First-principles data

When the gas-phase dissociation Ru(allyl)(CO)⁻ → Ru(allyl)⁻ + CO is calculated with ωB97M-V//ωB97X-D3(BJ) (remark: not checked against measurements; unsure, as CCSD(T) disagrees; a ground state's spin is unsure; spin-contaminated; lacks the spin-orbit correction), the 0 K dissociation energy is 2.53 eV. We ran HSE06 ΔSCF on r2SCAN+rVV10 geometries on an F atom (in ClF2; bonded to Cl) of reacted ClF3 (split into ClF2 (on In and O) and F (on Zn)) on bare a-InGaZnO4 surface (θ = 0.86 nm⁻²) (remark: not checked against measurements; one small patch, and a learned potential made the glass; other products may be lower; less sure, as electrons probably drifted into a level that the hole pulls down) and found that its core-level shift (CLS) of F 1s with respect to the mean over the distinct F atoms bound to Cl in the free ClF3 molecule is -0.79 eV. We ran optB88-vdW//r2SCAN+rVV10 on bis(tert-butylimido)bis(dimethylamido)molybdenum adsorbed on a full inhibitor layer of pyridine (bound by pyridine → C5H4N* + ½ H2; 4.6 per nm²), less one molecule per cell, on clean (110) facet of Mo (supercell area of 1.54 nm²) (remark: not checked against measurements; its electronic state is in doubt) and found that its ΔE_ads for the molecularly adsorbed state (negative = stable) is -1.15 eV. When the gas-phase reaction RuCp2 + Si(OH)(NH2)3 → Ru(OSi(NH2)3)Cp + CpH (second reactant: a molecular model of a silanol on nitride; surface modeled: silicon nitride) is calculated with transition-state theory with Eckart tunneling on PW6B95-D3(BJ)//ωB97X-D3(BJ) (remark: not checked against measurements; another of the model's groups binds in the highest saddle, which may lie too low; part of the path wasn't followed, so the barrier may be higher), the log10 of the high-pressure-limit rate constant (cm³ molecule⁻¹ s⁻¹) at 100 °C is -40.4, the log10 of the high-pressure-limit rate constant (cm³ molecule⁻¹ s⁻¹) at 200 °C is -35.1, the log10 of the high-pressure-limit rate constant (cm³ molecule⁻¹ s⁻¹) at 300 °C is -31.6 and the log10 of the high-pressure-limit rate constant (cm³ molecule⁻¹ s⁻¹) at 400 °C is -29.2. We ran r2SCAN+rVV10 on adsorbed TiCl4 on the hydroxylated (-111) surface of monoclinic HfO2, with 2.3 terminal and 2.3 bridging OH groups per nm² (associative (non-dissociative) adsorption at 0.76 nm⁻²) (remark: not checked against measurements; a bond of the surface opens) and found that its ΔE_ads (negative means binding) is -2.45 eV. When gaseous Ni(dmamp)2 (dmamp: 1-dimethylamino-2-methyl-2-propoxo) is calculated with ωB97M(2)//PBE0-D3(BJ) (remark: a ground state's spin is unsure), the relative energy of the triplet state (singlet = 0) is 71.0 kJ mol⁻¹. We ran scalar-relativistic LDA on an isolated pair of neutral Ge and Ru atoms (lowest electronic state found, relative to the separate atoms) (remark: not checked against measurements) and found that its E_int at R = 0.3 Å is 8814.2 eV, its E_int at R = 0.35 Å is 5895.4 eV, its E_int at R = 0.4 Å is 4090.0 eV, its E_int at R = 0.45 Å is 2952.9 eV, its E_int at R = 0.5 Å is 2136.8 eV and its E_int at R = 0.6 Å is 1117.7 eV. When a freestanding 0.64-nm-thick (100)-oriented thin film of cubic TiN in Fm-3m (slab of 3 atomic layers, ordered O adlayer (5.6 atoms/nm²) on the top surface, 300 K, transport along [001]) is calculated with r2SCAN meta-GGA (remark: not checked against measurements; partly reconstructed from the ideal cut), the ballistic conductance divided by width (Gb/W) is 5.93 G₀/nm, the ballistic conductance per unit area is 0.724 ×10¹⁵ S/m², the Sharvin conductance per unit area relative to the bulk value is 0.643, the CRTA conductivity divided by the bulk value at identical τ is 0.502 and the ballistic conductance relative to the clean film along the same crystal direction is 0.676.